Simulation summary

- InGaZnO4 (amorphous), O atom (neighbours Ga at 1.85 Å (which has 3 O), Ga at 1.90 Å (4 O), In at 2.19 Å (5 O); 3.07 Å from the defect) at an O vacancy (charge +1; the missing O was bonded to 1 In, 1 Ga and 2 Zn; nearest metals Ga at 1.9 Å, Zn at 2.2 Å, Zn at 2.3 Å, In at 2.5 Å and Zn at 3.3 Å): HSE06 on r²SCAN geometries (remark: not checked against measurements; a learned potential made the glass; it may ionize in a larger cell; this form is never the stable one in HSE06) ¹⁷O Fermi contact term -71.2 MHz, smallest-magnitude principal value of the ¹⁷O hyperfine tensor -63.0 MHz, intermediate-magnitude principal value of the ¹⁷O hyperfine tensor -63.4 MHz, principal ¹⁷O hyperfine coupling constant of largest magnitude -87.1 MHz